At the vdW-DF-C09 level, ordered Cd0.6Hg0.4Se (I-4m2, no. 119) (-3.6% (110) biaxial strain) shows a theoretical band gap of 0.00 eV.
At the PBEsol+D3 level, CuAu-ordered GaAlN2 (P-4m2) (+1.5% biaxial strain in the (110) plane) shows a theoretical band gap of 2.61 eV.
According to PBE, TiWN (P3m1, no. 156) (uniaxial [0001] strain of -3%) has a theoretical band gap of 0.00 eV.
According to PBE, Li6NBr3 (Fm-3m) has a theoretical band gap of 2.30 eV.
At the r2SCAN level, LaCN2Cl (P2_1/m, no. 11) shows a theoretical band gap of 3.97 eV.
At the PBEsol level, C14 ZrMn2 (P63/mmc) (+1.5% uniaxial strain along [11-20]) shows a theoretical band gap of 0.00 eV.
According to LDA, Hf2Ti2NbN5 (R3m, no. 160) has a theoretical band gap of 0.00 eV.
According to PBE, phenacite-type Ge3N4 (-1.5% (0001) biaxial strain) has a theoretical band gap of 2.26 eV.